DFT results

[TASK on r²SCAN+rVV10 geometries] a shorted capacitor of wurtzite AlN (0001) between Ti-ended TiN(111) electrodes, 8 cation planes thick, rock-salt TiN strained to fit the film, abrupt single-domain model, with 1 N added for each outermost cation at its top interface, polarized away from the top interface (remark: not checked against measurements; an electrode reconstructed): electric field across the film thickness (negative when opposing the polarisation) = -7.1 MV/cm
[PBEsol on r²SCAN+rVV10 geometries] orthorhombic (Pca2_1) HfO2(111) ferroelectric capacitor with Ru(0001) electrodes at zero bias, 6 cation planes thick, hcp Ru strained to fit the film, abrupt single-domain model, polarization counted from cubic fluorite, with 1/2 O added and 1/2 H added for each outermost cation at its top interface, polarized away from the top interface (remark: not checked against measurements): electric field across the film thickness (negative when opposing the polarisation) = -1.2 MV/cm